When HfO$_{2}$:Si in the polar orthorhombic phase at 6.25% cation substitution, the dopants filling adjacent (010) cation planes in turn (mechanically free, Hf$_{30}$Si$_{2}$O$_{64}$ cell, monodomain, long axis as 1, polarization as 3, sign of P taken from the fluorite reference) is calculated with DFT (LDA) (remark: not checked against measurements; linear only in small strains), the elastic stiffness coefficient c44 (Voigt notation) is 84 GPa, the elastic stiffness coefficient c55 (Voigt notation) is 68 GPa and the elastic stiffness coefficient c66 (Voigt notation) is 118 GPa.
When polar orthorhombic ZrO$_{2}$ (space group 29) with a cation-site Si fraction of 6.25% (biaxially strained (+1%) (111) film, one Zr$_{30}$Si$_{2}$O$_{64}$ special quasi-random supercell, monodomain state, direction 1 the long axis and direction 3 the polar axis, with P measured from fluorite) is calculated with DFT-PBEsol (remark: not checked against measurements), the elastic stiffness coefficient c44 (Voigt notation) is 70 GPa, the elastic stiffness coefficient c55 (Voigt notation) is 7 GPa and the elastic stiffness coefficient c66 (Voigt notation) is 75 GPa.
When polar orthorhombic ZrO$_{2}$ (Pca2₁) with N on 3.12% of anion sites, charge-compensated by vacancies on 1.56% of O sites (single-domain (111)-oriented film, 0% biaxial strain, Zr$_{32}$O$_{61}$N$_{2}$ supercell, axis 1 along the long axis, axis 3 along the polarization referenced to fluorite) is calculated with DFT-PBEsol (remark: not checked against measurements), the elastic stiffness coefficient c44 (Voigt notation) is 77 GPa, the elastic stiffness coefficient c55 (Voigt notation) is 79 GPa and the elastic stiffness coefficient c66 (Voigt notation) is 110 GPa.
We ran DFT-PBEsol on polar o-ZrO$_{2}$ co-doped with cation-site Ga (6.25%) and anion-site F (3.12%) (σ = 0, Zr$_{30}$Ga$_{2}$O$_{62}$F$_{2}$ SQS (one configuration), monodomain, direction 1 = longest axis, direction 3 = +P defined from the fluorite structure) (remark: not checked against measurements) and found that its elastic stiffness coefficient c44 (Voigt notation) is 73 GPa, its elastic stiffness coefficient c55 (Voigt notation) is 68 GPa and its elastic stiffness coefficient c66 (Voigt notation) is 104 GPa.
We ran r²SCAN+rVV10 on polar orthorhombic (Pca21) HfO2 with Be on 3.12% of the cation sites and compensating vacancies on 1.56% of the O sites ((111) film at 0% biaxial strain, one quasi-random Hf31BeO63 cell, single domain, axis 1 the long one and 3 along the polarization as counted from fluorite) (remark: not checked against measurements) and found that its elastic stiffness coefficient c44 (Voigt notation) is 94 GPa, its elastic stiffness coefficient c55 (Voigt notation) is 91 GPa and its elastic stiffness coefficient c66 (Voigt notation) is 129 GPa.
When polar orthorhombic (Pca21) Hf$_{0.5}$Zr$_{0.5}$O$_{2}$ with In on 18.8% of the cation sites and compensating vacancies on 4.69% of the O sites (σ = 0, Hf$_{13}$Zr$_{13}$In$_{6}$O$_{61}$ SQS (one configuration), monodomain, direction 1 = longest axis, direction 3 = +P defined from the fluorite structure) is calculated with DFT-HSE06 (remark: not checked against measurements; the polar phase is strongly distorted; a more distorted form of the stress-free polar phase is lower), the elastic stiffness coefficient c44 (Voigt notation) is 60 GPa, the elastic stiffness coefficient c55 (Voigt notation) is 51 GPa and the elastic stiffness coefficient c66 (Voigt notation) is 79 GPa.
We ran DFT-HSE06 on polar orthorhombic (Pca21) HfO$_{2}$ with Be on 6.25% of the cation sites and compensating vacancies on 3.12% of the O sites (σ = 0, Hf$_{30}$Be$_{2}$O$_{62}$ SQS (one configuration), monodomain, direction 1 = longest axis, direction 3 = +P defined from the fluorite structure) (remark: not checked against measurements) and found that its elastic stiffness coefficient c44 (Voigt notation) is 82 GPa, its elastic stiffness coefficient c55 (Voigt notation) is 65 GPa and its elastic stiffness coefficient c66 (Voigt notation) is 101 GPa.
When Hf$_{0.5}$Zr$_{0.5}$O$_{2}$:(Ga,Ta) in the polar Pca2₁ phase, on 12.5% and 12.5% of cation sites respectively (σ = 0, Hf$_{12}$Zr$_{12}$Ga$_{4}$Ta$_{4}$O$_{64}$ SQS (one configuration), monodomain, direction 1 = longest axis, direction 3 = +P defined from the fluorite structure) is calculated with DFT-HSE06 (remark: not checked against measurements; the polar phase is strongly distorted), the elastic stiffness coefficient c44 (Voigt notation) is 74 GPa, the elastic stiffness coefficient c55 (Voigt notation) is 17 GPa and the elastic stiffness coefficient c66 (Voigt notation) is 69 GPa.